Within DFT-PBEsol, a random distribution of Mo on the Al sublattice of Mo₃Al (space group Pm-3n) (48% of Al sites, equivalent to 12.0 per 100 total lattice sites) is found to have a ρ of 9.55 g/cm3 and a volumetric strain with respect to the ideal crystal with an equal number of sites (error bar of at least 0.5 percentage points) of 2.3 %.
Within r2SCAN+rVV10, Y-doped wurtzite AlN with Y on 41.7% of cation sites (cell and ions relaxed to zero stress, single Al₂₈Y₂₀N₄₈ SQS cell) is found to have a mass density of 4.221 g/cm3, an effective frequency of polar phonons polarized perpendicular to c of 506 1/cm and an effective IR-active phonon frequency for E ∥ c of 421 1/cm.
Within r2SCAN+rVV10, Hf₀.₅Zr₀.₅O₂ in the tetragonal P42/nmc structure with Gd replacing 12.5% of the cations, charge-balanced by vacancies on 3.12% of the O sites (polar-phase (111) in-plane lattice, ε_∥ = +2%, this phase in its lowest-energy epitaxial orientation, single quasirandom Hf₁₄Zr₁₄Gd₄O₆₂ supercell) (remark: the tetragonal cell is distorted, and is tetragonal only on average) is found to have a mass density of 8.085 g/cm3 and an effective frequency of the polar phonons of 200 1/cm.
Within r2SCAN+rVV10, Hf₀.₅Zr₀.₅O₂ in the tetragonal P42/nmc structure with Y replacing 6.25% of the cations, charge-balanced by vacancies on 1.56% of the O sites (polar-phase (001) in-plane lattice, ε_∥ = 0%, this phase in its lowest-energy epitaxial orientation, single quasirandom Hf₁₅Zr₁₅Y₂O₆₃ supercell) (remark: the tetragonal cell is distorted, and is tetragonal only on average) is found to have a mass density of 8.015 g/cm3 and an effective frequency of the polar phonons of 216 1/cm.
aluminum- and silicon-doped Pca2_1 HfO₂ with the two dopants on 6.25% and 3.12% of the cation sites respectively and 1.56% of the O sites vacant for charge compensation (cell and ions relaxed to zero stress, single Hf₂₉Al₂SiO₆₃ SQS cell) was studied in r2SCAN+rVV10, where its mass density equals 9.960 g/cm3 and its effective frequency of the polar phonons equals 271 1/cm.
Within r2SCAN+rVV10, gadolinium-doped ZrO₂ in the polar Pca2_1 phase, Gd on 6.25% of cation sites with compensating V_O on 1.56% of O sites ((111) film, 0% biaxial strain, one Zr₃₀Gd₂O₆₃ SQS) is found to have a mass density of 6.114 g/cm3 and an effective frequency of the polar phonons of 287 1/cm.
Antisite disorder in Cr3Si (space group Pm-3n) (long-range order parameter 0.75, where 1 is ordered and 0 random) was studied in DFT-PBEsol, where its ρ equals 6.82 g/cm3 and its volumetric strain with respect to the ideal crystal with an equal number of sites (error bar of at least 0.5 percentage points) equals 1.1 %.
polar orthorhombic (Pca21) Hf0.5Zr0.5O2 with La on 12.5% of the cation sites and compensating vacancies on 3.12% of the O sites ((001) film at 0% biaxial strain, one quasi-random Hf14Zr14La4O62 cell) was studied in r2SCAN+rVV10, where its mass density equals 7.923 g/cm3 and its effective frequency of the polar phonons equals 269 1/cm.
Randomly placed Ru vacancies in Ru2Si (space group Pnma) (6.2 per 100 lattice sites, or 9% of the Ru sites) was studied in DFT-PBEsol, where its ρ equals 9.32 g/cm3 and its volumetric strain with respect to the ideal crystal with an equal number of sites (error bar of at least 0.5 percentage points) equals -2.4 %.
Within DFT-PBEsol, Al lattice sites left vacant at random in Ni₂Al₃ (space group P-3m1) (20% of Al sites, equivalent to 12.0 per 100 total lattice sites) (remark: the lattice partly rebuilt itself on relaxing; a cell changed shape, which a film might not allow) is found to have a ρ of 5.22 g/cm3 and a volumetric strain with respect to the ideal crystal with an equal number of sites (error bar of at least 0.5 percentage points) of -13.9 %.
Within r2SCAN+rVV10, Zn and Ti co-doped wurtzite AlN (8.33% and 8.33% of cation sites, respectively) ((0001) film, -1% biaxial strain, one Al₄₀Zn₄Ti₄N₄₈ SQS) is found to have a mass density of 3.635 g/cm3, an effective frequency of polar phonons polarized perpendicular to c of 658 1/cm and an effective IR-active phonon frequency for E ∥ c of 573 1/cm.
solid Ti(C4H10Se)2Cl4 (C4H10Se has SMILES CC[Se]CC) (molecular crystal, space group P21/c, 4 formula units per primitive cell) was studied in rev-vdW-DF2, where its ρ equals 1.833 g/cm3 and its unique-axis cell parameter equals 13.019 angstrom.
Within r2SCAN+rVV10, polar Pca2₁ ZrO₂ with cation-site fractions of 3.12% Lu and 3.12% Nb (cell and ions relaxed to zero stress, single Zr₃₀LuNbO₆₄ SQS cell) is found to have a mass density of 6.166 g/cm3 and an effective frequency of the polar phonons of 304 1/cm.
HfO₂ in the tetragonal P42/nmc structure with Ca replacing 3.12% of the cations, charge-balanced by vacancies on 1.56% of the O sites (polar-phase (111) in-plane lattice, ε_∥ = -2%, this phase in its lowest-energy epitaxial orientation, single quasirandom Hf₃₁CaO₆₃ supercell) was studied in r2SCAN+rVV10 (remark: the tetragonal cell is distorted, and is tetragonal only on average), where its mass density equals 10.091 g/cm3 and its effective frequency of the polar phonons equals 228 1/cm.
the polar o-phase of Hf₀.₅Zr₀.₅O₂ (Pca2₁) ((001) film, -3% biaxial strain, one Hf₁₆Zr₁₆O₆₄ SQS) was studied in r2SCAN+rVV10, where its mass density equals 8.612 g/cm3 and its effective frequency of the polar phonons equals 337 1/cm.
In-doped wurtzite GaN with In on 16.7% of cation sites ((0001) film, -2% biaxial strain, one Ga₄₀In₈N₄₈ SQS) was studied in r2SCAN+rVV10, where its mass density equals 6.540 g/cm3, its effective frequency of polar phonons polarized perpendicular to c equals 561 1/cm and its effective IR-active phonon frequency for E ∥ c equals 534 1/cm.